Simulation summary

rutile CoF2 by revPBE+D3 (remark: D3 may have made this false) -> elastic constant C33 175 GPa, elastic constant C44 33.2 GPa, elastic constant C66 79.8 GPa